DFT results

## solid Ba(C11H14F6NO3)2 (C11H14F6NO3 has SMILES CCOCCOCCN=C(C=C([O-])C(F)(F)F)C(F)(F)F), crystalline molecular solid of P21 symmetry, 4 formula units per primitive unit cell
rev-vdW-DF2 results
mean Ba-O bond length: 2.772 Å
mean Ba-N bond length: 2.955 Å
shortest intermolecular C···H distance: 2.54 Å
shortest intermolecular F···H distance: 2.25 Å
closest intermolecular F···F contact: 2.63 Å
shortest intermolecular Ba···C distance: 4.06 Å